monoclinic SnPb5S3Te2Se [Cm, monoclinic] / PET-OMat-S (machine-learned potential) / volume per atom: 30.2 Å3/atom
tetragonal Ca4CdHg3Ge4 [I-42m, tetragonal] / DFT (PBEsol) / volume per atom: 23.2 Å3/atom